Calculations on orthorhombic In$_3$Au$_3$Ti$_2$ in #38 with GGA-PBEsol yield an average DOS within approximately ±0.2 eV of the Fermi level of 0.653 states/eV per atom. With SCAN, we obtain for an ultrathin sheet of HSnPO$_3$ (uniaxially strained in-plane by +2.25%, normal to a shortest lattice vector) an effective mass of electrons of 1.73 m_e.